Calculated properties

r2SCAN run on Mo substituting for Si at the (011) twin boundary in MnP-type NiSi, substituting for Si 0.9 Å from the boundary plane, one solute atom per 0.66 nm² (remark: not checked against measurements) finished: segregation energy from a substitutional site in bulk NiSi (negative if bound) = -0.02 eV